* LaCoGe (lanthanum cobalt germanide) (P4/nmm), -2.25% isotropic strain within the (001) plane: mBEEF D(E) averaged from about 0.2 eV below to about 0.2 eV above E_F 0.478 states/eV per atom, spin polarization P close to the Fermi level 36.85 %, largest on-site spin moment 0.515 μB
* Au-Ni-Bi compound Au6NiBi (P4/mmm): PBEsol+SOC D(E) averaged from about 0.2 eV below to about 0.2 eV above E_F 0.418 states/eV per atom
* Ru-Au-Ga compound Ru4AuGa5 (P4/mmm): DFT-HSE06 D(E) averaged from about 0.2 eV below to about 0.2 eV above E_F 0.292 states/eV per atom
* infinite-layer SrCuO2 (P4/mmm), uniaxial strain ∥ [001]: -1.5%: DFT-HSE06 D(E) averaged from about 0.2 eV below to about 0.2 eV above E_F 0.141 states/eV per atom, strain energy per atom 1.568 meV per atom, longitudinal stress in uniaxial tension (+) or compression (−) -2.595 GPa
* Ta-Ru-Au compound TaRu4Au (F-43m): vdW-DF-C09 D(E) averaged from about 0.2 eV below to about 0.2 eV above E_F 1.391 states/eV per atom
* Sc-Cu-Pb compound ScCuPb (P-62m), -1.6% isotropic strain within the (10-10) plane: TASK D(E) averaged from about 0.2 eV below to about 0.2 eV above E_F 0.156 states/eV per atom
* Ti4PbSiC2 (P-6m2): r²SCAN+SOC D(E) averaged from about 0.2 eV below to about 0.2 eV above E_F 0.397 states/eV per atom
* ZrTaW2C4 (zirconium tantalum tungsten carbide) (C2/m), pressurized to 4.5 GPa: M11-L D(E) averaged from about 0.2 eV below to about 0.2 eV above E_F 0.225 states/eV per atom
* Ni3In (Pm-3m), +3% shear strain between [001] and [110]: OFR2 D(E) averaged from about 0.2 eV below to about 0.2 eV above E_F 0.856 states/eV per atom, average Fermi velocity 2.596 10⁵ m/s, spin polarization P close to the Fermi level -58.31 %, largest on-site spin moment 0.278 μB, strain energy per atom 3.776 meV per atom, shearing stress (τ) 3.239 GPa
* Mn-Pd compound MnPd (P4/mmm), pressurized to 6 GPa: WC (remark: not the ground state; doubtful: the average over energy may be far from the value at the Fermi level itself, and can even change the other way) D(E) averaged from about 0.2 eV below to about 0.2 eV above E_F 0.459 states/eV per atom
* MnTeS2 (R-3m), ε_biax = +2% in the (0001) plane, all other strains zero: DFT-HSE06 D(E) averaged from about 0.2 eV below to about 0.2 eV above E_F 0.431 states/eV per atom, spin polarization P close to the Fermi level 50.26 %, largest on-site spin moment 3.879 μB
* Heusler Ni2CuSn: r²SCAN+SOC D(E) averaged from about 0.2 eV below to about 0.2 eV above E_F 0.522 states/eV per atom, average Fermi velocity 6.432 10⁵ m/s